Calculated properties

polar o-phase (Pca21) HfO2 (011) film with 8 layers of metal ions and vacuum on both sides, top and bottom surfaces each with 1 adsorbed NH3 per 37 Å² cell, polar direction c
functional: r2SCAN+rVV10
remark: not checked against measurements; includes the effect of the field from its faces' net charge; it may have no barrier to the lower form; rough, as the bare film leaves this phase; only metastable
average adsorption energy E_ads per NH3 molecule, referenced to the clean slab (negative if favourable): -0.675 eV

Cl-covered Al(110) at a coverage of 1.1 Cl atoms/nm², starting from the clean surface, periodic surface cell, 0.90 nm² in area
functional: r2SCAN+rVV10
remark: from a provisional projection
Cl-Al ICOHP (avg.), added Cl attached to 1 Al: -6.59 eV
mean Cl-Al bond order (ICOBI) for added Cl bonded to 1 Al: 0.81

SiI3N(C(CH3)(NCH(CH3)2))(CH(CH3)2) surface species on (110)-oriented, Co/Si-terminated CoSi2
functional: r2SCAN+rVV10//rev-vdW-DF2
remark: the same calculation in rev-vdW-DF2 missed its lab check on binding energies; a lower, chelated state may have been missed
Gibbs free energy change on adsorption (harmonic) at 200 °C and 10 Pa: 0.55 eV
Gibbs free energy change on adsorption (harmonic) at 300 °C and 10 Pa: 0.85 eV
Gibbs free energy change on adsorption (harmonic) at 400 °C and 10 Pa: 1.16 eV

the reaction HCOOH* → HCOO* + H* on Rh(111) precovered with 9.9 CO per nm², 1.01 nm² cell
functional: optB88-vdW//rev-vdW-DF2
remark: not checked against measurements
reaction energy with each species adsorbed separately: 0.29 eV

N(O) substitutional point defect at the 180° domain wall with (100) wall plane in FE orthorhombic Pca2_1 HfO2, wall without tetragonal-mode reversal or polar-layer shift, one q = -1 defect per 51 Å² of wall, located at (0.25, 0.75, 0.25) in the non-polar parent cell, 3-fold O site
functional: LDA on r2SCAN+rVV10 geometries
remark: not checked against measurements; the fixed cell favours places midway through a step; uncorrected for its images' field, which can attract the wall
defect binding energy at the domain wall, where positive values favor binding: 0.081 eV

α-cristobalite SiO2(101) with 4.9 single silanols per nm², etch step (*O)2SiF2 + HF(g) → (*O)SiF3 + *OH (HF breaking the Si-O back bond; once the site has reacted with 1 HF), 1.63 nm² cell
functional: HSE06-D3(BJ)//r2SCAN+rVV10
remark: not checked against measurements
pre-reaction adsorption energy, negative for a bound state: -0.62 eV
energy of reaction, separated reactants to product: -0.19 eV
reaction energy from the separated reactants to the product, at the best site found: -0.39 eV

isolated Pt atom on a suspended pristine 1H-NbS2 monolayer, adsorption geometry, 48-atom sheet under periodic boundary conditions
functional: rev-vdW-DF2
work function on the side with the atom: 5.89 eV

gas-phase protolysis Ru(dmpd)2 + HCl → Ru(dmpd)Cl + Hdmpd, Hdmpd: 2,4-dimethyl-1,3-pentadiene, dmpd: 2,4-dimethylpentadienyl
functional: PBE0-D3(BJ)//ωB97X-D3(BJ)
remark: the same calculation in ωB97M-V missed its lab check on activation energies
enthalpy change at 298 K from the separated reactants to the singlet activated complex of step 1 of 2: 20.5 kJ mol⁻¹

Gd-doped wurtzite Al0.75Sc0.25N with Gd on 4.17% of cation sites, single-domain, fully relaxed Al34Sc12Gd2N48 supercell, one special quasi-random structure
functional: r2SCAN
remark: not checked against measurements
piezoelectric modulus e33: 2.11 C/m2
piezoelectric modulus e31: -0.68 C/m2
piezoelectric modulus e15: -0.29 C/m2
e31,f piezoelectric coefficient of a substrate-clamped film: -1.76 C/m2

Al(C2H5)(dmap) adsorbed on Al-terminated θ-CuAl2(001), dmap: 1-dimethylamino-2-propoxide
functional: r2SCAN+rVV10//rev-vdW-DF2
remark: the same calculation in rev-vdW-DF2 missed its lab check
formation energy (reference states: Al(s), CH4(g), H2O(g), NH3(g), H2(g)): 3.59 eV

Zn(C2H5)Cl(ads) → ZnCl(ads) + C2H5(ads) on Mo(110)
functional: harmonic transition-state theory on rev-vdW-DF2
remark: this method missed its lab check on barriers; only an estimate, as no saddle converged; a reactant or product has no intact minimum
lg(k_rev/s⁻¹) at 300 °C, site-normalised, unit coverages: -8.2

gas-phase ion-pair formation e⁻ + ZnCl(OEt) → ZnCl⁻ + OEt⁺ (rearranged) + e⁻
functional: ωB97M-V//ωB97X-D3(BJ)
remark: not checked against measurements
thermochemical onset at 0 K: 7.58 eV

S substituting for Al at the metastable form of the coincidence interface of IrAl(110) with O-terminated α-quartz SiO2(0001), substitutional solute on the Al sublattice at 0.8 Å from the interfacial plane, 1.27 nm² per solute, 10:6 supercell matching, rotation 0°, in-plane strain in SiO2 of 1.4% and -0.6%
functional: r2SCAN
remark: not checked against measurements; an idealized interface, with no sites tried inside the SiO2; the partner has distorted; the clean interface may be only metastable; the host has moments that may be an artifact; the solute relaxes over 1 Å off that site
energy change on moving the solute from a substitutional site in bulk IrAl to the segregation site: -3.28 eV

gas-phase dissociative ionization e⁻ + Ti(NH2)2(NMe2)2 → Ti(NH2)2(NMe2)⁺ + NMe2 + 2 e⁻
functional: B2GP-PLYP-D3(BJ)//ωB97X-D3(BJ)
remark: not checked against measurements
thermochemical onset at 0 K: 9.31 eV

indium gallium zinc oxide (ZnInGaO4) (space group R3m, rhombohedral), B in an interstitial position (B_{i}), Δμi = 0 for all elements, relative to the elemental phases
functional: rev-vdW-DF2 with HSE06 band edges
remark: a lower state may be missing; an unsure finite-size correction; not checked against measurements
formation energy ΔEf with the Fermi level at the center of the bandgap: -2.83 eV
equilibrium charge state for a mid-gap Fermi level: 3 e

gas-phase dissociative electron attachment e⁻ + Ir(EtCp) → Ir⁻ + EtCp
functional: CCSD(T)//ωB97X-D3(BJ)
remark: not checked against measurements; some of this molecule's thresholds have a large triples correction
thermochemical onset at 0 K: 1.45 eV

amorphous In-Ga-Zn-O (In:Ga:Zn = 10:1:1), O atom (bonded to 2 In and 1 Ga; 2.98 Å from the defect) at an O vacancy holding one H (charge -1; as H on metal; the missing O was bonded to 3 In; nearest metals In at 2.1 Å, In at 2.1 Å, In at 3.1 Å, In at 3.6 Å and Ga at 3.7 Å)
functional: r2SCAN
remark: not checked against measurements; a learned potential made the glass; it may ionize in a larger cell; metals trap two of the electrons, and in HSE06 such forms are almost never as stable as charge +1; includes a lasting rearrangement of the glass; without the cell's charged background, about 0.2 eV higher per unit of positive charge; with the core hole its sign may differ
ΔEB(O 1s, initial state) with respect to the pristine-film O average: -0.10 eV
initial-state contribution to the O 1s binding energy shift, referenced to the same atom with no defect present: 0.00 eV

4H-SiC (space group P63mc), Gd on C's site, on the 2a site with 4 Si neighbours at a mean 1.89 Å
functional: HSE06
nearest-neighbour distance dNN of Gd (neighbour: Si), charge +2: 2.37 Å
displacement of Gd from the lattice site in charge state +2: 0.97 Å
nearest-neighbour distance dNN of Gd (neighbour: Si), charge +1: 2.36 Å
displacement of Gd from the lattice site in charge state +1: 0.94 Å
nearest-neighbour distance dNN of Gd (neighbour: C), charge -1: 2.44 Å
displacement of Gd from the lattice site in charge state -1: 0.92 Å

bare W(110) versus amorphous Si3N4 with 4.3 NH2 and 4.3 NH per nm², initial uptake of HfI4 after the inhibitor acetic acid (100 Pa; a layer with a one-molecule gap in each cell wherever it stays), precursor at 10 Pa
functional: transition-state theory on r2SCAN+rVV10 (no better than guessing on published processes)
remark: this method missed its lab check on sticking probabilities; first steps on ideal surfaces, not a film's selectivity; one patch of a glass that a learned potential made; the limits are for a further step that takes 1 s or no time; the slab has a lower form; this approach missed its lab check on selectivity; uptake on Si3N4 is rough; uptake on W(110) is rough
lower limit of log10 r_uptake(W(110)) − log10 r_uptake(Si3N4) at 150 °C: -29.7
lower limit of log10 r_uptake(W(110)) − log10 r_uptake(Si3N4) at 250 °C: -27.5
lower limit of log10 r_uptake(W(110)) − log10 r_uptake(Si3N4) at 350 °C: -26.0
upper limit of log10 of the uptake rate on W(110) over that on Si3N4 at 150 °C: -18.4
upper limit of log10 of the uptake rate on W(110) over that on Si3N4 at 250 °C: -12.2
upper limit of log10 of the uptake rate on W(110) over that on Si3N4 at 350 °C: -10.2

amorphous Al2O3 with no terminating surface groups, reaction MoF6 → MoF5* + F*, 1.11 nm² of surface per supercell
functional: optB88-vdW//r2SCAN+rVV10
remark: r2SCAN+rVV10 missed its lab check on barriers; a higher saddle may lie on the way; one patch of a glass that a learned potential made
energy of the transition state with respect to the separated reactants: -2.24 eV

ZrCu2Cd (space group Fm-3m, cubic), r2SCAN-optimized geometry
functional: r2SCAN + spin-orbit coupling + Boltzmann transport with a constant mean free path
remark: the same calculation in r2SCAN missed its lab check
295 K ordinary Hall coeff. (low field, − for electrons, + for holes): 3.76 ×10⁻¹⁰ m³/C

beta-Ga2O3 (space group C2/m), Cr on Ga's site, on the Ga site with 6 O neighbours at a mean 2.00 Å, net spin 2 μB at charge +1 and 3 μB at charge 0
functional: DD-r2SCAN
remark: such values missed their lab check
vertical emission energy for radiative capture of an electron by the defect in charge state +1: 3.00 eV
Franck-Condon photoionization energy for electron release from charge 0: 5.05 eV

clean W(110) surface, reaction Mo(NtBu)2(NMe2)2 → Mo(NtBu)2(NMe2)* + NMe2* (Mo(NtBu)2(NMe2)2 = bis(tert-butylimido)bis(dimethylamido)molybdenum) at a full inhibitor layer of butylphosphonic acid (bound by BuPO3H2 → PC4H10O3* + ½ H2; 5.4 per nm²), less one molecule per cell,, 1.48 nm² slab cell, gas phase at 10 Pa
functional: transition-state theory on r2SCAN+rVV10
remark: not checked against measurements; from a constrained structure, not a true saddle; its electronic state is in doubt; the inhibitors move aside, over an unknown barrier; the reference layer relaxed to a lower form; with estimated vibrations
lg(A/s⁻¹) for the forward reaction of the adsorbed reactant, T = 250 °C: 9.3
log10 of the forward rate constant from the adsorbed state (s⁻¹) at 250 °C: -80.9

(110)-oriented silicon terminated with one hydrogen per topmost surface atom, reaction Si-H* + SiHCl3 → Si-Cl* + SiH2Cl2, 1.25 nm² of surface per supercell
functional: optB88-vdW//r2SCAN+rVV10
remark: not checked against measurements
reaction energy to the adsorbed products, relative to the separated reactants: -0.43 eV
ΔE, separated reactants → separated products: -0.04 eV
E_des of the gaseous product: 0.39 eV